First-principles data

a-Ga₂O₃, Ga atom (bonded to 4 O; 3.70 Å from the defect) at an O vacancy holding one H (charge +1; as H on metal; the missing O was bonded to 3 Ga; nearest metals Ga at 1.8 Å, Ga at 2.2 Å, Ga at 2.3 Å, Ga at 3.1 Å and Ga at 3.6 Å); LAK on r²SCAN geometries (remark: such values missed their lab check; a learned potential made the glass; the sign means little, as η is near 1); ⁷¹Ga quadrupolar coupling constant C_Q: -13.0 MHz